According to RPBE//rev-vdW-DF2, the reaction dmpd* + O* → CH3C(CH2)CHC(CH2)CH2* + OH* on Ru(10-15) (dmpd: 2,4-dimethylpentadienyl) (remark: not checked against measurements) has a ΔE_r (each adsorbed species calculated separately) of 0.41 eV.